Calculated properties

Compound & Space group & System & Functional & Result \\
\hline
W segregated to a substitutional site at the Σ5 (310)[001] STGB in fcc Cu & - & 0.20 nm² of boundary per W atom, tensile test along the boundary normal at T = 0 K, in-plane lattice constants held fixed, 40-site bicrystal, shortest in-plane dimension 3.6 Å, boundary separation 12 Å, zero strain at the length of the solute-free bicrystal & r²SCAN & d(Cu–Cu) of the most-stretched pair at ε = 0% 2.57 Å; largest interstitial hole radius at 0% strain, measured to the nearest atom centre 2.0 Å \\
Cu$_3$Sn & Pmmn, No. 59 & D0a, b < c < a, (010)[001] shear, other stress components relaxed & r²SCAN & Cu–Cu distance for the most elongated Cu–Cu neighbor pair under 12.2% shear strain 2.912 Å; Cu–Cu distance for the most elongated Cu–Cu neighbor pair under 13.1% shear strain 2.952 Å; Cu–Cu distance for the most elongated Cu–Cu neighbor pair under 14% shear strain 2.994 Å \\